Formula  Space group  Method  Heat of formation [eV per atom]
Ca3EuBr8  R-3m  r2SCAN+rVV10  -2.29
YHAt2  P63/mmc, No. 194  r2SCAN+rVV10  -1.18
Cs3Fe2Cl8  C2/m  r2SCAN+U+rVV10  -1.71
Sr-Au-Al compound Sr12Au6Al  Im-3, No. 204  DFT-r2SCAN  -0.52
Sr-Zn-Bi compound Sr2Zn2Bi3  Cmcm, No. 63  r2SCAN+rVV10  -0.55
Cu4SbP10  R3m, No. 160  DFT-r2SCAN  -0.13
Hf-Fe-Co compound Hf3Fe2Co7  R-3m, No. 166  DFT-r2SCAN  -0.20
SnN2F4  P-1, No. 2  r2SCAN+rVV10  -1.85